{"formula": "(101)-oriented alpha-cristobalite SiO₂ with 4.9 Q3 Si-OH surface sites per nm²", "case": "band of the O-H stretch of OH bonded to Si (one mode per cell) at the reacting site before the step O-SiMe3* + ZrCl4 → O-ZrCl3* + SiMe3Cl (earlier: SiMe3(NMe2) binds at O-H and loses NMe2 as HNMe2), cell area 1.6 nm²", "xc": "rev-vdW-DF2", "mean length of the stretching bonds [Å]": 0.974}